First-principles data

[MACE-MPA-0 (machine-learned potential)] tetragonal Ag2 Ge1 Mg1 S4 [I-4]: elastic tensor component C44 = 21.46 GPa, νH = 0.374, vL (polycrystal) = 4.236 km s⁻¹, shear sound speed (polycrystalline) = 1.901 km s⁻¹, Debye temperature (elastic) = 224.4 K
[SevenNet-l3i5 (machine-learned potential)] rhombohedral La1 Li1 S2 [R-3m]: elastic tensor component C44 = 9.21 GPa, νH = 0.388, vL (polycrystal) = 3.779 km s⁻¹, shear sound speed (polycrystalline) = 1.614 km s⁻¹, Debye temperature (elastic) = 190.3 K
[PBEsol] cubic Mg1 Rh1 Zn1 Zr1 [F-43m]: elastic tensor component C44 = 60.17 GPa, direction-averaged Drude plasma frequency = 4.511 eV, direction-averaged resistivity scaling figure of merit (ρ0λ) = 10.65 10⁻¹⁶ Ω m², νH = 0.347, vL (polycrystal) = 5.049 km s⁻¹, shear sound speed (polycrystalline) = 2.445 km s⁻¹
[HSE06] Co2In3 [P-3m1] (remark: doubtful): elastic tensor component C44 = 25.67 GPa, νH = 0.286, vL (polycrystal) = 3.671 km s⁻¹, shear sound speed (polycrystalline) = 2.009 km s⁻¹, Debye temperature (elastic) = 246.0 K
[PBEsol] trigonal Ir1 Li1 Te2 [P-3m1]: elastic tensor component C44 = 37.51 GPa, νH = 0.223, vL (polycrystal) = 3.415 km s⁻¹, shear sound speed (polycrystalline) = 2.039 km s⁻¹, Debye temperature (elastic) = 243.2 K
[PET-MAD-S 1.6 (machine-learned potential)] trigonal Ba1 O1 Se1 Zn1 [P3m1]: elastic tensor component C44 = 26.99 GPa, νH = 0.317, vL (polycrystal) = 4.004 km s⁻¹, shear sound speed (polycrystalline) = 2.074 km s⁻¹, Debye temperature (elastic) = 244.1 K
[PBEsol] rhombohedral In5 N2 P3 [R3m]: elastic tensor component C44 = 29.00 GPa, νH = 0.323, Vickers hardness HV from an empirical formula = 4.873 GPa, vL (polycrystal) = 4.752 km s⁻¹, shear sound speed (polycrystalline) = 2.431 km s⁻¹, Debye temperature (elastic) = 293.3 K
[MACE-MPA-0 (machine-learned potential)] rhombohedral B2 Ga1 O6 Sr1 [R-3]: elastic tensor component C44 = 29.93 GPa, νH = 0.348, vL (polycrystal) = 6.262 km s⁻¹, shear sound speed (polycrystalline) = 3.025 km s⁻¹, Debye temperature (elastic) = 443.5 K